DFT results

Calculations on rhombohedral GeSiTe3 (R-3) (temperature: 300) with derived from AMSET without the carriers' screening of phonons (r2SCAN's bands fitted to HSE06's, with spin-orbit coupling), and from the phonons' Boltzmann equation (r2SCAN+rVV10) yield a peak figure of merit with electrons at 600 K for the lattice scaled from 300 K of 2.48.

Calculations on monoclinic NbAu2CuTeSe3 (Cm) (temperature: 300) with derived from AMSET without the carriers' screening of phonons (r2SCAN's bands fitted to HSE06's, with spin-orbit coupling), and from the phonons' Boltzmann equation (r2SCAN) yield a peak figure of merit with electrons at 600 K for the lattice scaled from 300 K of 1.31.

With derived from AMSET without the carriers' screening of phonons (r2SCAN's bands fitted to HSE06's, with spin-orbit coupling), and from the phonons' Boltzmann equation (r2SCAN+rVV10), we obtain for monoclinic barium diselenide (C2/c) (temperature: 300) a peak figure of merit with electrons at 600 K for the lattice scaled from 300 K of 1.48.

With derived from AMSET without the carriers' screening of phonons (r2SCAN's bands fitted to HSE06's, with spin-orbit coupling), and from the phonons' Boltzmann equation (r2SCAN), we obtain for ZnGaON (Pmc21) a peak figure of merit with electrons at 600 K for the lattice scaled from 300 K of 0.010.

With derived from AMSET without the carriers' screening of phonons (r2SCAN's bands fitted to HSE06's, with spin-orbit coupling), and from the phonons' Boltzmann equation (r2SCAN), we obtain for zinc blende magnesium telluride (temperature: 300) a peak figure of merit with electrons at 600 K for the lattice scaled from 300 K of 0.040.

Calculations on orthorhombic CuSbTeSe (Pnma) (temperature: 300) with derived from AMSET without the carriers' screening of phonons (r2SCAN's bands fitted to HSE06's, with spin-orbit coupling), and from the phonons' Boltzmann equation (r2SCAN+rVV10) yield a peak figure of merit with electrons at 600 K for the lattice scaled from 300 K of 1.13.

Calculations on hexagonal ZrAt2 (P6_3/mmc) (temperature: 300) with derived from AMSET without the carriers' screening of phonons (r2SCAN's bands fitted to HSE06's, with spin-orbit coupling), and from the phonons' Boltzmann equation (r2SCAN+D4) yield a peak figure of merit with electrons at 600 K for the lattice scaled from 300 K of 1.20.

Calculations on KLaSn3Te5 (R3m) (temperature: 600, bands: hse06, carriers: electrons, doping: 19) with derived from AMSET without the carriers' screening of phonons (r2SCAN's bands fitted to HSE06's, with spin-orbit coupling), and from the phonons' Boltzmann equation (r2SCAN+rVV10) yield a peak figure of merit with electrons at 600 K for the lattice scaled from 300 K of 0.72.

With derived from AMSET without the carriers' screening of phonons (r2SCAN's bands fitted to HSE06's, with spin-orbit coupling), and from the phonons' Boltzmann equation (r2SCAN), we obtain for stannite Cu2HgGeS4 (I-42m) a peak figure of merit with electrons at 600 K for the lattice scaled from 300 K of 0.34.

With derived from AMSET without the carriers' screening of phonons (r2SCAN's bands fitted to HSE06's, with spin-orbit coupling), and from the phonons' Boltzmann equation (r2SCAN+rVV10), we obtain for rhombohedral GaInTe2 (R3m) (temperature: 600, bands: hse06, carriers: electrons, doping: 19) a peak figure of merit with electrons at 600 K for the lattice scaled from 300 K of 0.37.

Calculations on sulvanite-type copper tantalum telluride (temperature: 300) with derived from AMSET without the carriers' screening of phonons (r2SCAN's bands fitted to HSE06's, with spin-orbit coupling), and from the phonons' Boltzmann equation (r2SCAN) yield a peak figure of merit with electrons at 600 K for the lattice scaled from 300 K of 0.87.

With derived from AMSET without the carriers' screening of phonons (r2SCAN's bands fitted to HSE06's, with spin-orbit coupling), and from the phonons' Boltzmann equation (r2SCAN), we obtain for Ba4ZnGa12Ge4P6 (I-43m) (temperature: 600, bands: hse06, carriers: electrons, doping: 19) a peak figure of merit with electrons at 600 K for the lattice scaled from 300 K of 1.17.

Calculations on monoclinic ZnCdSb2 (P2_1/c) (temperature: 300) with derived from AMSET without the carriers' screening of phonons (r2SCAN's bands fitted to HSE06's, with spin-orbit coupling), and from the phonons' Boltzmann equation (r2SCAN+rVV10) yield a peak figure of merit with electrons at 600 K for the lattice scaled from 300 K of 2.76.

Calculations on monoclinic CuAs2 (P2_1/c) (temperature: 300) with derived from AMSET without the carriers' screening of phonons (r2SCAN's bands fitted to HSE06's, with spin-orbit coupling), and from the phonons' Boltzmann equation (r2SCAN) yield a peak figure of merit with electrons at 600 K for the lattice scaled from 300 K of 2.71.

With derived from AMSET without the carriers' screening of phonons (r2SCAN's bands fitted to HSE06's, with spin-orbit coupling), and from the phonons' Boltzmann equation (r2SCAN+rVV10), we obtain for cubic Ir2ZnSe4 (Fd-3m) (temperature: 300) a peak figure of merit with electrons at 600 K for the lattice scaled from 300 K of 0.52.

Calculations on orthorhombic Sb2Se3 (Pnma) (temperature: 300) with derived from AMSET without the carriers' screening of phonons (r2SCAN's bands fitted to HSE06's, with spin-orbit coupling), and from the phonons' Boltzmann equation (r2SCAN+rVV10) yield a peak figure of merit with electrons at 600 K for the lattice scaled from 300 K of 0.77.

With derived from AMSET without the carriers' screening of phonons (r2SCAN's bands fitted to HSE06's, with spin-orbit coupling), and from the phonons' Boltzmann equation (r2SCAN+rVV10), we obtain for monoclinic SnPbS2 (P2_1/c) (temperature: 300) a peak figure of merit with electrons at 600 K for the lattice scaled from 300 K of 0.7.

With derived from AMSET without the carriers' screening of phonons (r2SCAN's bands fitted to HSE06's, with spin-orbit coupling), and from the phonons' Boltzmann equation (r2SCAN+rVV10), we obtain for rhombohedral ScSiTe3 (R-3) (temperature: 300) a peak figure of merit with electrons at 600 K for the lattice scaled from 300 K of 0.41.

With derived from AMSET without the carriers' screening of phonons (r2SCAN's bands fitted to HSE06's, with spin-orbit coupling), and from the phonons' Boltzmann equation (r2SCAN), we obtain for orthorhombic ScCuBaS3 (Cmcm) a peak figure of merit with electrons at 600 K for the lattice scaled from 300 K of 0.13.

With derived from AMSET without the carriers' screening of phonons (r2SCAN's bands fitted to HSE06's, with spin-orbit coupling), and from the phonons' Boltzmann equation (r2SCAN+rVV10), we obtain for tetragonal AuBa2P (I4_1/amd) a peak figure of merit with electrons at 600 K for the lattice scaled from 300 K of 0.7.

With derived from AMSET without the carriers' screening of phonons (r2SCAN's bands fitted to HSE06's, with spin-orbit coupling), and from the phonons' Boltzmann equation (r2SCAN+rVV10), we obtain for monoclinic As2SeS2 (P2_1/c) a peak figure of merit with electrons at 600 K for the lattice scaled from 300 K of 0.44.

Calculations on sulvanite NbCu3Te4 (P-43m) (temperature: 300) with derived from AMSET without the carriers' screening of phonons (r2SCAN's bands fitted to HSE06's, with spin-orbit coupling), and from the phonons' Boltzmann equation (r2SCAN) yield a peak figure of merit with electrons at 600 K for the lattice scaled from 300 K of 0.78.

Calculations on Th3P4 (I-43d) (temperature: 300) with derived from AMSET without the carriers' screening of phonons (r2SCAN's bands fitted to HSE06's, with spin-orbit coupling), and from the phonons' Boltzmann equation (r2SCAN) yield a peak figure of merit with electrons at 600 K for the lattice scaled from 300 K of 0.39.

Calculations on Cs2PdC2 (P-3m1) (temperature: 300) with derived from AMSET without the carriers' screening of phonons (r2SCAN's bands fitted to HSE06's, with spin-orbit coupling), and from the phonons' Boltzmann equation (r2SCAN+rVV10) yield a peak figure of merit with electrons at 600 K for the lattice scaled from 300 K of 0.16.